Calculations on Cl substituting for N (site 1 of 5) in TaW3MoN5 (P3m1) (1 in 20) with HSE06 yield a mean density of states in a window of roughly ±0.4 eV centred on E_F of 0.321 states/eV per atom.
With rVV10, we obtain for chlorine on the sulfur site (site 2 of 2) in Sn₄TiS₂Se₈ (No. 156) (1/6 substitution) (remark: doubtful) a substitutional energy of -0.58 eV.
With PET-MAD-S 1.6 (machine-learned potential), we obtain for tantalum on the zirconium site in W₄NbZr (No. 216) (1/4 substitution) a substitutional energy of 0.26 eV.
Calculations on the (101) surface of BaSr2In3 (P4/mmm) (7.7 Å film) with r²SCAN+SOC yield a mean density of states in a window of roughly ±0.2 eV centred on E_F of 0.562 states/eV per atom.
Calculations on K2HfH6 (P-62m) with rSCAN (remark: doubtful: it includes the strain energy of another functional's geometry) yield a formation energy of -0.44 eV atom⁻¹.
With HSE06, we obtain for a neutral vacancy on the copper sublattice in CuPd₃SrB (No. 191) (36-atom simulation cell) a mean density of states in a window of roughly ±0.4 eV centred on E_F of 0.240 states/eV per atom.
With PBEsol, we obtain for Mg3Y3AgZn2 (P-62m) a V/N of 22.3 Å³ per atom.
With rVV10, we obtain for SiSbTe₃ (No. 148) an elastic stiffness coefficient c33 of 30.54 GPa, an elastic stiffness coefficient c44 of 12.27 GPa and a ν_H of 0.279.